DFT results

When LiBSe₂ (#122) (under an applied pressure of 3 GPa) is calculated with DFT (PBEsol), the lowest optical phonon at the zone centre (negative if imaginary) is 84.46 cm⁻¹, the mean electronic relative permittivity is 6.536, the long-wavelength refractive index (mean over directions) is 2.557 and the birefringence (extraordinary less ordinary index) is -0.013.